{"compound": "Be2SnSiAs4", "space_group": "I-4", "method": "r2SCAN+rVV10", "conduction-band effective mass [mₑ]": 0.29}